At the DFT (r2SCAN) level, Ir2PtNi (space group I-4m2) (+0.75% biaxial strain in the (001) plane) (remark: without LO-TO splitting) shows a maximum zone-center phonon frequency (no LO-TO splitting) of 220 1/cm.
According to hybrid DFT (HSE06), tetragonal ordered K1.5Na0.5Se (space group P-4m2, tetragonal) has a V/N of 35.3 Å^3/atom.
At the DFT (r2SCAN) level, monoclinic CdIn2Se2Te2 (space group C2, monoclinic) shows a ΔEf of -0.61 eV atom⁻¹.
According to DFT-PBEsol, LaScP2 (space group P4/mmm) has a (ρλ)_ab of 92.74 10⁻¹⁶ Ω m², a product of resistivity and electron mean free path along the c direction of 59.35 10⁻¹⁶ Ω m², a νH of 0.245, a longitudinal sound velocity vl (polycrystalline) of 5.771 km/s, an aggregate shear-wave velocity VS of 3.354 km/s and a θD from the mean sound velocity of 390.9 K.
According to r2SCAN+rVV10, monoclinic SrGe2Br3Cl3 (space group Cm, monoclinic) has a crystallographic density Dx of 3.687 g/cm³, a mean NN distance of 2.692 angstrom, an a-axis lattice constant of 17.02 angstrom, a unit-cell edge length b of 4.138 angstrom, a unit-cell parameter c of 7.431 angstrom and a conventional unit cell angle β of 94.80 deg.
According to DFT-PBEsol, Pt2AgGa (space group P4/mmm) has a second-order elastic constant C13 of 165.2 GPa, a second-order elastic constant C33 of 236.8 GPa, a second-order elastic constant C44 of 68.97 GPa, a νH of 0.361, a longitudinal sound velocity vl (polycrystalline) of 4.150 km/s and an aggregate shear-wave velocity VS of 1.933 km/s.
At the hybrid DFT (HSE06) level, tetragonal ordered HgSe0.25Te0.75 (space group I-42m, tetragonal) shows a V/N of 33.9 Å^3/atom.
According to rVV10, rhombohedral MgSnGe2O6 (space group R3, rhombohedral) has a bulk modulus B of 64 GPa.
At the hybrid DFT (HSE06) level, Ti2GeO (space group R3m) shows a ΔEf of -1.37 eV atom⁻¹.
At the hybrid DFT (HSE06) level, orthorhombic ordered NbAs0.25P0.75 (space group Pmm2, orthorhombic) (under biaxial strain of -4.5% in the (001) plane) shows a wavenumber of the lowest-lying optical phonon at the Brillouin zone centre (negative if imaginary) of 78.56 1/cm.
According to DFT-PBEsol, cubic Ca2TiPbO6 (space group Fm-3m, cubic) has a wavenumber of the lowest-lying optical phonon at the Brillouin zone centre (negative if imaginary) of -239.6 1/cm, a ⟨ε∞⟩ of 5.513, a directionally averaged long-wavelength refractive index of 2.348 and a Δn (ne − no) of 0.000.
According to hybrid DFT (HSE06), AlNbO4 (space group P2/c) has a theoretical band gap Eg of 4.86 eV.